{"formula": "monoclinic (P21/c) HfO2 with Y on 6.25% of the cation sites and compensating vacancies on 1.56% of the O sites", "case": "clamped to the polar phase's (111) plane at +1% biaxial strain, in its own lowest orientation, one quasi-random Hf30Y2O63 cell", "xc": "r2SCAN+rVV10", "average transverse effective charge Z*T of Y [e]": 3.97, "average transverse effective charge Z*T of Hf [e]": 5.13, "average transverse effective charge Z*T of O [e]": -2.57}